DFT results

CH<sub>3</sub>CH<sub>2</sub>CHC on Si-terminated CoSi<sub>2</sub>(111) by rev-vdW-DF2 => minimum adsorbate–surface C–Si distance 1.84 Å, minimum adsorbate–surface C–Co distance 1.96 Å, length of the longest C-C bond within the adsorbed species 1.53 Å